Computed values

- amorphous Si3N4 film surface with NH2 and NH site densities of 4.3 and 4.3 nm⁻², respectively, bis(ethylcyclopentadienyl)ruthenium adsorbed on a full inhibitor layer of butylamine (bound by BuNH2 → C4H11N*; 1.7 per nm²), less one molecule per cell,, 1.16 nm² supercell: r2SCAN+rVV10 (remark: one patch of a glass that a learned potential made; the slab has a lower form) shortest distance from the molecule's H to the surface's Si 2.73 Å, elevation of the precursor's Ru above the highest non-hydrogen atom of the undisturbed layer 0.5 Å, net Bader charge of the adsorbed molecule -0.01 e
- amorphous SiO2 with 4.1 OH per nm², tetrakis(dimethylamido)zirconium adsorbed on a full inhibitor layer of (dimethylamino)trimethylsilane (bound by SiMe3(NMe2) + H* → SiC3H9* + C2H7N; 2.8 per nm²), less one molecule per cell,, 1.45 nm² cell: r2SCAN+rVV10 (remark: one patch of a glass that a learned potential made; the slab has a lower form) shortest distance from the molecule's H to the surface's Si 2.93 Å, elevation of the precursor's Zr above the highest non-hydrogen atom of the undisturbed layer 1.9 Å, net Bader charge of the adsorbed molecule 0.02 e
- dimerized Si(100)-(2×1) surface saturated with one H atom per dimer atom, tetrakis(dimethylamido)molybdenum adsorbed, 1.18 nm² supercell: r2SCAN+rVV10 (remark: an electron probably moves on adsorption) shortest distance from the molecule's H to the surface's Si 3.08 Å
- bare Si0.5Ge0.5(100), with buckled dimers (p(2×2)), Ge2H6 adsorbed, 1.22 nm² cell: r2SCAN+rVV10 (remark: one random arrangement of the alloy) shortest distance from the molecule's H to the surface's Si 1.75 Å, maximum Ge-H bond strain in the molecule on adsorption 7 %